{"compound": "adsorbate-free Ru(0001)", "system": "surface Ru atom (bonded to H and 9 Ru, and to C of the adsorbate; level with the adsorbate-free surface's top heavy atom; one of 2 alike) beside reacted SiMe3(NHSiMe3) (split into C5H16NSi2 (on Ru) and CH3 (on Ru)), coverage 0.99 per nm²", "method": "r²SCAN ΔSCF on r²SCAN+rVV10 geometries", "remark": "its lab check passed, but had no case like this; other products may be lower", "Ru 3d5/2 core-level binding energy (CLBE, Fermi-level reference, aligned to one measured peak) [eV]": 279.78, "ΔEB(Ru 3d5/2) relative to the substrate line [eV]": -0.22, "Ru 3d5/2 initial-state shift vs. the substrate line [eV]": -0.17, "ΔBE_final(Ru 3d5/2) vs. substrate peak [eV]": -0.05}